First-principles data

With r2SCAN, we obtain for Sc3AsS2 [Immm] an energy of formation of -2.0 eV per atom.

Calculations on CaCN2 [R-3m] with r2SCAN yield an energy of formation of -1.0 eV per atom. Experiment gives CaCN2 (R-3m) a formation enthalpy of -84 kcal/mol, or -0.911 eV/atom (298 K).

With r2SCAN, we obtain for CrTa2O6 [P42/mnm] an energy of formation of -2.8 eV per atom.

With r²SCAN+rVV10, we obtain for BaZnBiAs [I4/mmm] an energy of formation of -0.8 eV per atom.